{"compound": "a-InGaZnO₄ (cooling rate 3 K/ps)", "system": "Ga atom (bonded to 5 O; 3.08 Å from the defect) at an O vacancy (charge 0; the missing O was bonded to 3 In and 1 Zn; nearest metals In at 1.4 Å, In at 2.0 Å, In at 2.7 Å, Zn at 2.7 Å and Ga at 3.1 Å)", "method": "LAK on r2SCAN geometries", "remark": "such values missed their lab check; a learned potential made the glass; it may ionize in a larger cell", "gallium-71 quadrupolar coupling C_Q [MHz]": 21.1}
{"compound": "amorphous indium gallium oxide with an atomic In:Ga ratio of 1:1", "system": "Ga atom (bonded to 4 O; 3.64 Å from the defect) at an O vacancy holding two H (charge +2; as one H on metal and a hydroxyl; the missing O was bonded to 2 In and 1 Ga; nearest metals Ga at 1.9 Å, In at 2.3 Å, In at 2.3 Å, Ga at 3.6 Å and In at 3.7 Å)", "method": "LAK on r2SCAN geometries", "remark": "such values missed their lab check; a learned potential made the glass", "gallium-71 quadrupolar coupling C_Q [MHz]": -9.8}
{"compound": "amorphous Ga2O3", "system": "Ga atom (bonded to 5 O; 3.19 Å from the defect) at interstitial H (charge +1; as a hydroxyl; nearest metals Ga at 2.5 Å, Ga at 2.6 Å, Ga at 2.6 Å, Ga at 3.2 Å and Ga at 3.3 Å)", "method": "r²SCAN", "remark": "such values missed their lab check; a learned potential made the glass", "gallium-71 quadrupolar coupling C_Q [MHz]": -13.0, "asymmetry ηQ of the quadrupole coupling tensor": 0.56}
{"compound": "amorphous In-Ga-Zn oxide (In:Ga:Zn = 1:2:1)", "system": "Ga atom (bonded to 4 O; 3.24 Å from the defect) at an O vacancy (charge 0; the missing O was bonded to 1 In, 2 Ga and 1 Zn; nearest metals Ga at 1.6 Å, In at 1.6 Å, Zn at 1.9 Å, Ga at 3.2 Å and Ga at 3.2 Å)", "method": "HSE06 on r2SCAN geometries", "remark": "such values missed their lab check; a learned potential made the glass; includes a lasting rearrangement of the glass", "gallium-71 quadrupolar coupling C_Q [MHz]": 15.5}
{"compound": "amorphous oxide with a metal composition of In:Ga:Zn = 1:3:2", "system": "Ga atom (bonded to 4 O at 1.85 to 1.88 Å) (the higher in coupling of 2 such), defect-free, quenched sample 7", "method": "r²SCAN", "remark": "such values missed their lab check; a learned potential made the glass", "gallium-71 quadrupolar coupling C_Q [MHz]": 15.9, "asymmetry ηQ of the quadrupole coupling tensor": 0.83}